indium gallium aluminum phosphide In2GaAlP4 in Pm, monoclinic
functional: HSE06
calculated VBM–CBM gap: 1.78 eV
expt.: Al0.25Ga0.25In0.5P (alloy, F-43m): band gap = 2.25 eV (disordered alloy, at direct-indirect crossover composition)

aluminum indium selenide AlInSe2 in P4/mmm, tetragonal
functional: HSE06
calculated VBM–CBM gap: 0.00 eV

Al5BiP3Sb in R3m, rhombohedral
functional: HSE06
calculated VBM–CBM gap: 0.28 eV

potassium silver fluoride KAgF6 in R-3m, rhombohedral, at p = 4.5 GPa
functional: DD-RSH-CAM
calculated VBM–CBM gap: 5.81 eV

BrTeTl3 in C2/m, monoclinic, (100)-plane biaxial strain: +3%, cell clamped out of plane
functional: HSE06
calculated VBM–CBM gap: 1.03 eV

barium thallium vanadium oxide Ba2TlVO6 in I4/m, tetragonal
functional: rVV10
calculated VBM–CBM gap: 1.05 eV

FeRh3Al2 intermetallic in P4/mmm, tetragonal, uniaxially strained by +3% along [100]
functional: PBEsol
calculated VBM–CBM gap: 0.00 eV

RuPtAgAl3 intermetallic in Amm2, orthorhombic
functional: HISS+SOC
calculated VBM–CBM gap: 0.00 eV